Simulation summary

DFT-PBEsol gives intermetallic MgHfZrPd (space group P4mm) an electronic density of states near the Fermi level (within about 0.2 eV) of 0.565 states/eV per atom, an average band velocity magnitude at EF of 4.582 10⁵ m/s, a Voigt–Reuss–Hill shear modulus of 45.29 GPa, a Young's modulus E in the Hill approximation of 117.0 GPa, a c11 of 162.5 GPa and a c12 of 65.57 GPa.
DFT-r2SCAN predicts that intermetallic IrCoCu2Al4 (space group Cmm2) has a cell volume per atom of 12.8 A^3/atom.